DFT results

Task: estimate the HSE06 result for Cs2SiF6 (Fm-3m).
Answer: high-frequency dielectric constant ε∞ 1.89, lowest optical phonon frequency at Γ 58 cm⁻¹ and ω_max(Γ) with LO–TO splitting 777 cm⁻¹

Q: What does r2SCAN give for Rb2W4O13 (P2)?
A: The high-frequency dielectric constant ε∞ is 3.84, the lowest optical phonon frequency at Γ is 52 cm⁻¹, the ω_max(Γ) with LO–TO splitting is 986 cm⁻¹ and the average frequency ω_avg of the polar lattice vibrations is 133 cm⁻¹.

Q: What does r2SCAN give for SrZrN2 (R-3m)?
A: The high-frequency dielectric constant ε∞ is 9.07, the lowest optical phonon frequency at Γ is 83 cm⁻¹, the ω_max(Γ) with LO–TO splitting is 598 cm⁻¹ and the average frequency ω_avg of the polar lattice vibrations is 95 cm⁻¹.

Task: estimate the r2SCAN result for InI (Cmcm).
Answer: high-frequency dielectric constant ε∞ 9.10
Experimentally, InI (Cmcm) has an electronic permittivity of 7.7.

Task: estimate the r2SCAN result for ScInF6 (R-3).
Answer: high-frequency dielectric constant ε∞ 2.16, lowest optical phonon frequency at Γ 86 cm⁻¹ and ω_max(Γ) with LO–TO splitting 641 cm⁻¹

Q: What does r2SCAN give for 3R β-CuSCN (R3m)?
A: The high-frequency dielectric constant ε∞ is 4.68.

Task: estimate the r2SCAN result for SnF2 (Ama2).
Answer: high-frequency dielectric constant ε∞ 3.15, lowest optical phonon frequency at Γ -23 cm⁻¹ and ω_max(Γ) with LO–TO splitting 457 cm⁻¹

Q: What does r2SCAN give for Pb2SnTeSe2 (P-3m1)?
A: The high-frequency dielectric constant ε∞ is 24.63.

Task: estimate the r2SCAN result for bct-BN.
Answer: high-frequency dielectric constant ε∞ 4.36
As measured, BN (phase not stated) has an electronic permittivity of 4.5 (optical dielectric constant).

Task: estimate the r2SCAN result for KHoTi2O6 (Pbcm).
Answer: high-frequency dielectric constant ε∞ 5.31, lowest optical phonon frequency at Γ 65 cm⁻¹, ω_max(Γ) with LO–TO splitting 842 cm⁻¹ and average frequency ω_avg of the polar lattice vibrations 154 cm⁻¹

Task: estimate the r2SCAN result for NaLuW2O8 (I-4).
Answer: high-frequency dielectric constant ε∞ 3.87, lowest optical phonon frequency at Γ 85 cm⁻¹ and ω_max(Γ) with LO–TO splitting 922 cm⁻¹

Q: What does r2SCAN give for ThSe3 (P21/m)?
A: The high-frequency dielectric constant ε∞ is 6.44.

Q: What does r2SCAN give for GeTeS (I212121)?
A: The high-frequency dielectric constant ε∞ is 7.73.

Task: estimate the HSE06 result for BaPb2F6 (I4/mmm).
Answer: high-frequency dielectric constant ε∞ 2.72, wavenumber of the softest optical phonon 20 cm⁻¹ and maximum phonon frequency ω_max 339 cm⁻¹

Q: What does r2SCAN give for AcAgTe2 (P-421m)?
A: The high-frequency dielectric constant ε∞ is 7.57.

Task: estimate the r2SCAN result for LaV3O9 (P21/m).
Answer: high-frequency dielectric constant ε∞ 4.30, lowest optical phonon frequency at Γ 67 cm⁻¹ and ω_max(Γ) with LO–TO splitting 1033 cm⁻¹

Q: What does HSE06 give for NaHg2TaF8 (P2/m)?
A: The high-frequency dielectric constant ε∞ is 2.13, the lowest optical phonon frequency at Γ is 15 cm⁻¹ and the ω_max(Γ) with LO–TO splitting is 698 cm⁻¹.

Task: estimate the r2SCAN result for Mg3SbN (Pm-3m).
Answer: high-frequency dielectric constant ε∞ 10.34

Task: estimate the r2SCAN result for eulytine (Bi4Si3O12).
Answer: high-frequency dielectric constant ε∞ 3.93, lowest optical phonon frequency at Γ 54 cm⁻¹ and ω_max(Γ) with LO–TO splitting 994 cm⁻¹

Q: What does r2SCAN give for BPS4 (I222)?
A: The high-frequency dielectric constant ε∞ is 4.31.

Task: estimate the r2SCAN result for SrI2 (Pnma).
Answer: high-frequency dielectric constant ε∞ 3.59

Q: What does r2SCAN give for HoO(IO3) (Pca21)?
A: The high-frequency dielectric constant ε∞ is 4.34.

Task: estimate the r2SCAN result for BaAg2O4 (I41/a).
Answer: high-frequency dielectric constant ε∞ 7.00, lowest optical phonon frequency at Γ 102 cm⁻¹ and ω_max(Γ) with LO–TO splitting 635 cm⁻¹

Q: What does r2SCAN give for Y2AsO3F3 (P-1)?
A: The high-frequency dielectric constant ε∞ is 2.92.

Q: What does r2SCAN give for Cs4ZnGe3Cl12 (R3m)?
A: The high-frequency dielectric constant ε∞ is 3.73.

Q: What does r2SCAN give for RbSc(SO4)2 (C2/m)?
A: The high-frequency dielectric constant ε∞ is 2.52.

Q: What does LDA give for Cs2UZrO6 (Fm-3m)?
A: The high-frequency dielectric constant ε∞ is 5.73, the lowest optical phonon frequency at Γ is 112 cm⁻¹, the ω_max(Γ) with LO–TO splitting is 757 cm⁻¹ and the average frequency ω_avg of the polar lattice vibrations is 201 cm⁻¹.

Task: estimate the r2SCAN result for Pb2GeTeSe2 (P3m1).
Answer: high-frequency dielectric constant ε∞ 22.20

Q: What does r2SCAN give for alpha-MgSO4?
A: The high-frequency dielectric constant ε∞ is 2.51, the lowest optical phonon frequency at Γ is 155 cm⁻¹ and the ω_max(Γ) with LO–TO splitting is 1301 cm⁻¹.

Q: What does r2SCAN give for CuMg2SbS4 (R3m)?
A: The high-frequency dielectric constant ε∞ is 9.19.

Task: estimate the r2SCAN result for LiThCuAs2 (P3m1).
Answer: high-frequency dielectric constant ε∞ 14.38, lowest optical phonon frequency at Γ 89 cm⁻¹ and ω_max(Γ) with LO–TO splitting 438 cm⁻¹

Q: What does r2SCAN give for Li5I2Br3 (C2/m)?
A: The high-frequency dielectric constant ε∞ is 3.49.